At the HSE06 on r2SCAN+rVV10 geometries level, Nd:ZrO2 in the antipolar Pbca phase, 6.25 cation% Nd, with compensating V_O on 1.56% of O sites (epitaxially strained to the (001) plane of the polar phase at -2% biaxial strain, in its own lowest-energy orientation, single Zr30Nd2O63 SQS) (remark: not checked against measurements) shows an energy relative to the polar orthorhombic Pca2_1 film of -27.7 meV per formula unit.
According to HSE06 on r2SCAN geometries, a primary Ga recoil in InGaAs2 (CuAu-ordered zinc blende, PKA bonded to 4 As, 144-atom supercell, 0 K, recoil along [-0.61 -1 0.69], 12° from the nearest bond direction, impact parameter 0.5 Å to the As atom 2.4 Å ahead, single trajectory at E_PKA = 15.7 eV) (remark: not checked against measurements) has a stored energy of the relaxed damage of 5.44 eV.
At the rev-vdW-DF2 level, Al(Me-amd) adsorbed on Al-terminated Ni2Al3(10-11) (Me-amd: N,N'-dimethylacetamidinate) shows a shortest Al_ads–Al_surf distance of 2.56 angstrom, a nearest surface Al distance from adsorbate N of 1.95 angstrom, a nearest surface Al distance from adsorbate C of 2.13 angstrom, a d(Al–N) in the adsorbate of 2.03 angstrom, a max. C-N bond length (adsorbate) of 1.52 angstrom and a d_C–C of the adsorbed species of 1.53 angstrom.
At the ωB97M-V/SMD//B3LYP-D4 level, the aqueous cleavage of the Ge-O bond of Ge(OH)3-OSiH3 (a cluster model of SiGe's oxide) by HF (6 further explicit waters, etchant at 1 mol/L, associative path) (remark: this method missed its lab check) shows a gas-phase electronic contribution to the activation free energy at 25 °C of -65.0 kJ/mol, a continuum solvation correction ΔΔG_solv to the free-energy barrier at 25 °C of 22.2 kJ/mol, a ZPE correction to the activation free energy at 25 °C of 17.2 kJ/mol, a thermal contribution to the activation enthalpy (excluding zero-point energy) at 25 °C of -4.9 kJ/mol and a −TΔS‡ at 25 °C of 67.4 kJ/mol.
At the HSE06 ΔSCF on r2SCAN+rVV10 geometries level, a W atom (in F4W; bonded to 4 F, and to 3 O of the surface) of the adsorbed product of the step O-H* + O-WF5* → (O)2WF4* + HF (earlier: WF6 binds at O-H and loses F as HF) on hydroxylated (0001) surface of α-Al2O3 with a bridging OH density of 15.3 nm⁻² (coverage = 0.73/nm2) (remark: not checked against measurements; the product may have lower forms; less sure, as electrons probably drifted into a level that the hole pulls down; less sure for a transition metal in a compound) shows a W 4f7/2 core-level shift with respect to W bound to 6 F atoms in gaseous WF6 of -5.23 eV.
According to LAK with a full core hole on r2SCAN geometries, an O atom (of a hydroxyl; neighbours Ga at 1.90 Å (which has 5 O), Zn at 2.02 Å (4 O); H at 0.973 Å; 0.97 Å from the defect) at interstitial H (charge +1; as a hydroxyl; nearest metals Ga at 2.4 Å, Ga at 2.4 Å, Zn at 2.5 Å, Zn at 2.6 Å and Zn at 2.9 Å) in amorphous GaZnO_x (Ga/Zn = 1/1) (broadened by 1 eV, energy scale aligned to the experimental peak of ZnO) (remark: not checked against measurements; a learned potential made the glass) has a peak absorption cross section at the oxygen K edge (1st peak out of 2) of 1.18 Mb and an O K-edge absorption cross section at the 2nd of 2 peaks of 0.94 Mb.
At the PBEsol ΔSCF on r2SCAN+rVV10 geometries level, a C atom (in C2H3O2; bonded to 2 O and C) of reacted acetic acid (split into C2H3O2 (on La) and H (on O)) on hydroxylated hexagonal La2O3(0001), with 10.0 OH per nm² (coverage 0.83 per nm²) (remark: its lab check passed, but had no case like this; one of several forms of this termination; the surface is metastable, as it has a lower form; other products may be lower; a little less sure, as it converged slowly) shows an EB(C 1s) (adsorbate-free surface E_vac = 0, calibrated to one experimental line) of 292.31 eV.
According to DFT-r2SCAN, Pd on Zn's site in Zn2SnO4 in P4122 (on the 4a site with 6 O neighbours at a mean 2.13 Å) has a net atomic charge of Pd from Bader analysis, defect charge state +2 of 1.47 e, a net atomic charge of Pd from Bader analysis, defect charge state +1 of 1.23 e and a net atomic charge of Pd from Bader analysis, defect charge state 0 of 0.88 e.
According to RPBE, TiO2 in P4_2/mnm (rutile-type structure, uniaxial tension along [110], other stresses relaxed) (remark: the same calculation in r2SCAN missed its lab check; in r2SCAN an instability sets in before the peak) has an ideal strength in tension (first peak of the true stress vs. strain curve) of 21.7 GPa.
At the HSE06 on r2SCAN geometries level, an O atom (bonded to 3 In; 3.86 Å from the defect) at an O vacancy (charge +2; the missing O was bonded to 2 In and 2 Zn; nearest metals Zn at 2.1 Å, In at 2.2 Å, In at 2.4 Å, Zn at 3.1 Å and In at 3.8 Å) in amorphous 3:1:1 indium-gallium-zinc oxide (remark: such values missed their lab check; a learned potential made the glass) shows a ¹⁷O NMR quadrupolar coupling parameter C_Q of 4.00 MHz.
At the r2SCAN+rVV10 level, the reaction Si-O + CH3OH → Si-OCH3 + H-O of one molecule with one Si-O bond in porous OSG low-k dielectric (SiCOH) with Si:CH3 = 3:2 (represented by Si27C18O45H54) (TS, one typical site with d(Si–O) = 1.62 Å and ∠Si–O–Si = 150° before reaction, attacked Si bound to 3 O + 1 C, leaving O to 2 Si) (remark: the glass is a bond-switching model) shows an imag. freq. (rest of host fixed) of 551 cm-1, a separation between the Si under attack and the departing O of 1.97 angstrom, a Si(attacked)–O(molecule) distance of 1.82 angstrom, an interatomic distance between the reacting molecule's O and the migrating H of 1.12 angstrom and an internuclear distance r from the migrating H to the leaving-group O of 1.29 angstrom.
At the r2SCAN+rVV10 level, a surface O atom (bonded to 2 Hf; accepting an H bond from O; level with the adsorbate-free surface's top heavy atom) beside intact adsorbed H2O2 on bare monoclinic HfO2(001) (coverage 0.95 per nm²) (remark: the surface is metastable, as it has a lower form; at best metastable, as a reacted form is lower; a bond of the surface opens) shows a minimum bond distance r_min(O–Hf) of 1.98 angstrom, a largest bonded O–Hf distance of 2.07 angstrom and a H···A hydrogen-bond length (accepted from O) of 1.47 angstrom.
According to DFT-HSE06, cobalt in an interstitial position in 4H-SiC (4H, q = +1, S = 2/2) has a smallest eigenvalue of the on-site force-constant matrix of Co of 11.3 eV/Å², an on-site IFC of Co (intermediate axis) of 20.7 eV/Å² and an on-site spring constant k_max of cobalt in the direction of greatest stiffness of 20.7 eV/Å².
At the B3LYP-D4/C-PCM level, the intermediate in the aqueous oxidation of the Si-Si bond of SiHF-Si on an edge of a ten-atom cage cut from silicon and capped with H, as on a (100) face (a cluster model of silicon) by H2SO5 (3 further explicit waters, etchant at 1 mol/L, its parts already together, multistep oxidation; at this point: adduct) shows a Si(central)–Si(leaving) bond length of 2.355 angstrom, a Si–O distance to the incoming group of 1.833 angstrom and an angle between the newly bound group and the leaving group at the reaction center of 95 °.
At the RPBE on rescaled r2SCAN geometries level, the C-O pair (interstitial C and interstitial O) in Co in Fm-3m (108-site supercell, 4.31 Å apart, sharing no host neighbours, C beside 6 Co, O beside 6 Co) (remark: not checked against measurements) shows a pair binding energy (positive when binding is favorable) of -0.027 eV.
At the DD-PBE0 on HSE06 geometries level, S on N's site next to Zr on Al's site in wurtzite AlN in P63mc (charge -1, spin 1/2, about C1 symmetry, nucleus: Al with 4 N at 1.82 to 1.91 Å, 3.12 Å from the atom with the most spin) (remark: the ground state is unsure) shows a ²⁷Al CQ of -5.49 MHz and a site spin magnetisation (Voronoi-cell integration) of 0.004 electrons.